First-principles data

DFT-LDA gives Hf at the Zr position (6-fold site) in Sc2Zr3C4 [C2/m] (1 out of 9) (remark: doubtful: it includes the strain energy of another functional's geometry) a ΔE_sub of -0.18 eV.

SevenNet-l3i5+D3(BJ) (machine-learned potential) predicts that Te substituting for S (site 1 of 3) in Cu3PS4 [Pmn21] (1 in 16) has a ΔE_sub of 1.14 eV.

hybrid DFT (HSE06) gives S at the N position in Zr4N [Pm-3m] (1 out of 8) (remark: doubtful) a ΔE_sub of 0.11 eV.

DFT (PBEsol) gives Sn at the Sb position in Ti10Al3Sb3 [P-62m] (1 out of 6) a ΔE_sub of 0.51 eV.

DFT (PBEsol) gives Pd at the Pt position (site 1 of 3) in La2Pt4Al3Si [P-4m2] (1 out of 16) a ΔE_sub of 0.38 eV.

hybrid DFT (HSE06) predicts that In at the Hf position (13-fold site) in Hf5Te4 [I4/m] (1 out of 15) has a ΔE_sub of 1.82 eV.

hybrid DFT (HSE06) predicts that Ti at the Sc position in BaSc2Pt2 [I4/mmm] (1 out of 10) (remark: doubtful: it includes the strain energy of another functional's geometry) has a ΔE_sub of 1.05 eV.

r2SCAN+rVV10 gives Sn at the Pb position (site 2 of 2) in ordered Cs1.5Rb0.5CdPb [Pm] (1 out of 8) a ΔE_sub of -0.11 eV.

DFT (r2SCAN) predicts that Si at the Sn position in BaAu2AlSn [Cmme] (1 out of 6) has a ΔE_sub of 0.79 eV.

r2SCAN+SOC gives Nb at the Hf position in HfIrAl5 [P4/mmm] (1 out of 4) a ΔE_sub of 0.62 eV.

DFT (PBEsol) gives Hg at the Al position (next to 3 Al and 5 Au) in Sr2Au5Al5 [Pmmm] (1 out of 10) a ΔE_sub of 0.52 eV.

DFT (r2SCAN) gives Ge at the Al position in ordered AgAl0.5Ga0.5Te2 [I-4] (1 out of 4) a ΔE_sub of 1.92 eV.

PET-OMAD-S (machine-learned potential) gives In at the vanadium position in L12 VIr3 (1 out of 8) a ΔE_sub of 1.79 eV.

DFT (r2SCAN) predicts that Nb substituting for Mo (site 2 of 4) in Mo4SSeTe6 [P1] (1 in 16) (remark: doubtful: it includes the strain energy of another functional's geometry) has a ΔE_sub of -1.20 eV.

DFT (r2SCAN) predicts that Li at the Al position (site 1 of 3) in h-TiAl2 (1 out of 24) has a ΔE_sub of 0.81 eV.

DFT (PBEsol) predicts that Rh at the Co position in ScMnCo2C [P2/m] (1 out of 12) has a ΔE_sub of -0.17 eV.

hybrid DFT (HSE06) gives O at the N position in Cr3CN [Cmcm] (1 out of 6) a ΔE_sub of -1.65 eV.

BEEF-vdW predicts that Fe substituting for Ta in M-type LuTaO4 [C2/c] (1 in 4) has a ΔE_sub of 7.52 eV.

rev-vdW-DF2 gives Na substituting for Al (6-fold site) in Pt2Al3 [P-3m1] (1 in 18) (remark: doubtful: it includes the strain energy of another functional's geometry) a ΔE_sub of 1.99 eV.

DFT-LDA predicts that Mo substituting for Sb (3-fold site) in Sb2AsS2 [C2/m] (1 in 12) (remark: doubtful: it includes the strain energy of another functional's geometry) has a ΔE_sub of 1.87 eV.

DFT (r2SCAN) gives Co at the Rh position (5-fold site) in La2Rh3ZnSi4 [P-4m2] (1 out of 12) a ΔE_sub of 0.93 eV.

DFT (PBEsol) predicts that As at the P position (3-fold site) in VNiP [P-62m] (1 out of 9) has a ΔE_sub of 1.24 eV.

r2SCAN-L gives Au at the Ru position in Ru2IrCuAl2 [P4/mmm] (1 out of 8) (remark: doubtful: it includes the strain energy of another functional's geometry) a ΔE_sub of -0.17 eV.

hybrid DFT (HSE06) gives Zr substituting for Sc (5-fold site) in Sc3AlO6 [C2/m] (1 in 12) a ΔE_sub of 1.94 eV.

r2SCAN+rVV10 predicts that Zn at the Ge position (site 2 of 2) in ordered CoGe0.5Si0.5 [R3] (1 out of 8) (remark: doubtful: it includes the strain energy of another functional's geometry) has a ΔE_sub of -0.20 eV.

MACE-MPA-0 (machine-learned potential) predicts that Bi at the Si position in SiSb4Te7 [P-3m1] (1 out of 4) (remark: doubtful: it includes the strain energy of another functional's geometry) has a ΔE_sub of -0.59 eV.

TM gives Be at the Sn position in Ti3Sn [Pm-3m] (1 out of 8) (remark: doubtful: it includes the strain energy of another functional's geometry) a ΔE_sub of 1.73 eV.

vdW-DF2 predicts that N substituting for Se (site 3 of 4) in 6R-TaSe2 [R3m] (1 in 16) (remark: doubtful: it includes the strain energy of another functional's geometry) has a ΔE_sub of 0.32 eV.

DFT (r2SCAN) gives Ti at the La position in orthorhombic lanthanum gallium oxide [Pnma] (1 out of 8) a ΔE_sub of 4.02 eV.

hybrid DFT (HSE06) gives Ta at the Sn position in Sr2SnO4 (distrontium stannate) [Cmce] (1 out of 4) (remark: doubtful: it includes the strain energy of another functional's geometry) a ΔE_sub of -2.57 eV.

DFT-LDA predicts that Cl at the S position (next to 1 Pt and 2 Sn) in Sn2PtS6 [C2/m] (1 out of 18) (remark: doubtful: it includes the strain energy of another functional's geometry) has a ΔE_sub of 0.10 eV.

PET-OMAD-S (machine-learned potential) predicts that Cu at the Au position in NbAu2 [Cmcm] (1 out of 24) has a ΔE_sub of 0.43 eV.